Calculated properties

Calculations on a Si atom (bonded to 1 O at 1.76 Å and 3 C at 1.81 Å; 0.0 Å from the defect's centre; 0.6 Å into the 4H-SiC from the interface) at a Si dangling bond (backed by three C) (charge +1; 0.6 Å into the 4H-SiC from the interface) in a stack of 4H-SiC(1-100) with an overlayer of SiO<sub>2</sub> with HSE06 ΔSCF (remark: atoms' shifts narrowly missed their lab check; one small model of the interface; the frozen core made Si's shifts 12% too large in test molecules) yield a core-level Si 2p binding-energy shift (relative to the same atom without the defect) of 2.01 eV.

With r2SCAN ΔSCF on HSE06 geometries, we obtain for a Si atom (bonded to 3 O at 1.61 to 1.63 Å and 1 Si at 2.48 Å; 1.2 Å from the defect's centre; 2.1 Å into the amorphous SiO2 from the interface) at an O vacancy (charge 0; 1.0 Å into the amorphous SiO2 from the interface) in a stack of SiO2 on Si(111) (remark: atoms' shifts narrowly missed their lab check; one small model of the interface; the frozen core made Si's shifts 12% too large in test molecules; includes this model's interface dipole) a core-level Si 2p binding-energy shift (relative to the mean line inside the Si without the defect) of 2.95 eV.